Calculated properties

Compound & Space group & Case & Functional & Remark & Result \\
\hline
gas-phase oxidative addition Mo(EtCp)2 + Si2H6 → Mo(EtCp)2(SiH3)2 & - & - & ωB97X-D3(BJ) & - & Si-Si distance (broken bond, in the product) 3.05 Å; Si-Si Mayer bond order (broken bond, in the product) 0.06; Mo-Si distance (new bond in the product) 2.49 Å; Hirshfeld charge on the Mo in the product 0.29 e \\
molybdenum disilicide (MoSi$_{2}$) & I4/mmm & decohesion at a (001) layer of chromium atoms substituting for molybdenum, C11b structure, 2.44 Cr per nm² or 1 per 4 primitive cells of the plane, charge-neutral cell, cleaved between atomic planes 1.33 Å apart, Si-terminated on both sides & r²SCAN+rVV10 on r²SCAN geometries & not checked against measurements & change in the relaxed work of separation per Cr atom (its segregation energy from the crystal to the new surface, negative if it embrittles) -0.19 eV; relative change in the relaxed work of separation (from the pure crystal's) -1.3 %; relaxed work of separation (both faces together) 5.40 J/m² \\
the reactant complex of the gas-phase oxidative addition RhH(PF3)3 + NH3 → RhH2(NH2)(PF3)3 & - & singlet & PW6B95-D3(BJ)//ωB97X-D3(BJ) & not checked against measurements & enthalpy at 298 K relative to the separated reactants -79.1 kJ/mol \\
gaseous HfCpCl & - & name: chloro(cyclopentadienyl)hafnium & G0W0@ωB97X-D3(BJ)//ωB97X-D3(BJ) & not checked against measurements; a ground state's spin is unsure; spin-contaminated & binding energy of occupied level 1 (counted from the highest, with levels of like energy grouped) 6.5 eV; binding energy of occupied level 2 (counted from the highest, with levels of like energy grouped) 9.7 eV; binding energy of occupied level 3 (counted from the highest, with levels of like energy grouped) 11.4 eV; binding energy of occupied level 4 (counted from the highest, with levels of like energy grouped) 12.0 eV; binding energy of occupied level 5 (counted from the highest, with levels of like energy grouped) 13.7 eV; binding energy of occupied level 6 (counted from the highest, with levels of like energy grouped) 14.1 eV \\
the reaction Mo(CO)6* → Mo(CO)5* + CO* on Mo(321) precovered with 10.8 O per nm² & - & 1.67 nm² cell & harmonic transition-state theory on rev-vdW-DF2 & this method missed its lab check on clean surfaces' barriers; an adsorbed state may be short-lived; the layer rearranges into a higher form than its reference, and a lower one may exist; may be too fast, as any rise to the separated fragments isn't counted & log10 of the forward rate constant in s⁻¹ (200 °C) 8.2; log10 of the forward rate constant in s⁻¹ (300 °C) 8.2; log10 of the forward rate constant in s⁻¹ (400 °C) 8.3 \\
amorphous In-Ga-Zn-O (In:Ga:Zn = 3:2:1) & - & O atom (bonded to 2 In and 1 Ga; 3.63 Å from the defect) at an O vacancy (charge +2; the missing O was bonded to 4 In; nearest metals In at 2.2 Å, In at 2.4 Å, In at 2.5 Å, In at 2.5 Å and In at 3.0 Å) & HSE06 on r²SCAN geometries & such values missed their lab check; a learned potential made the glass; the sign means little, as η is near 1 & quadrupole coupling C_Q of ¹⁷O 5.62 MHz \\
amorphous indium-gallium oxide (1:2 In:Ga) & - & O atom (bonded to 2 In and 1 Ga; 2.36 Å from the defect) at interstitial H (charge -1; as a hydroxyl; nearest metals Ga at 2.3 Å, In at 2.5 Å, In at 2.5 Å, In at 2.8 Å and Ga at 3.1 Å) & r2SCAN meta-GGA & such values missed their lab check; a learned potential made the glass; metals trap two of the electrons, and in HSE06 such forms are almost never as stable as charge +1; includes a lasting rearrangement of the glass & quadrupole coupling C_Q of ¹⁷O 4.83 MHz; field-gradient asymmetry η 0.09 \\
N on C's site with added H near the interface of nitrided SiO2 on the polar faces of 4H-SiC & - & 1.4 Å from interface 1 into the 4H-SiC, Si-face (0001) 4H-SiC in contact with nitrided SiO$_{2}$ & HISS & one site in one model; shallow levels aren't counted; its depth differs with its charge & stable charge with the Fermi level at the VBM of 4H-SiC 2 e; stable charge with the Fermi level at the CBM of 4H-SiC -1 e \\
V_O near the a-HfO$_{2}$/a-Al$_{2}$O$_{3}$ interface & - & at a depth of 4.1 Å in amorphous HfO$_{2}$ from interface 1, 3-fold coordinated by Hf & HSE06 hybrid DFT & one site in one model & net spin moment (charge state -2) 0.00 μB; shortest distance across the vacancy, Hf-Hf (charge state -2) 3.31 Å \\
vacant O site in amorphous Sn–Zn oxide (Sn:Zn = 2:1) & - & - & HSE06 (relaxed in HSE06) & a learned potential made the glass; not checked against measurements & standard deviation over sites of the lowest single-hop barrier (charge +2, the vacancy moves) 0.42 eV \\
amorphous indium-zinc oxide (1:2 In:Zn) & - & Zn atom (bonded to 5 O; to 4 O without the defect; 2.56 Å from the defect) at an O vacancy holding one H (charge +1; as H on metal; the missing O was bonded to 2 In and 2 Zn; nearest metals Zn at 1.9 Å, In at 2.3 Å, Zn at 2.6 Å, In at 2.7 Å and Zn at 3.1 Å) & r2SCAN meta-GGA & not checked against measurements; a learned potential made the glass; without the cell's charged background, about 0.2 eV higher per unit of positive charge; with the core hole its sign may differ & initial-state Zn 1s binding-energy shift (relative to its element's mean in the defect-free film) 0.06 eV; initial-state Zn 1s binding-energy shift (relative to the same atom without the defect) 0.29 eV \\
reaction Sc(cyclo[CCHCHCHCH])Cp2* → ScCp2* + cyclo[CCHCHCHCH]* on Sc/Si-terminated ScSi(010) (axes c < a < b) & - & - & harmonic transition-state theory on rev-vdW-DF2 & this method missed its lab check on barriers; an adsorbate's ring lies on the surface, and has nearly left its metal; the saddle has no imaginary mode on a rigid slab; the barrier may be too low, as DFT didn't follow the whole path & log10 of the forward rate constant in s⁻¹ (200 °C) 2.9; log10 of the forward rate constant in s⁻¹ (300 °C) 4.6; log10 of the forward rate constant in s⁻¹ (400 °C) 5.9 \\